Simulation summary

Au1 Pd4 Sc1 [F-43m]; HSE06; heat of formation: -0.57 eV per atom
CrAl2Mo2C5 [R3m]; SCAN+rVV10 (remark: doubtful: it includes the strain energy of another functional's geometry); heat of formation: 0.19 eV per atom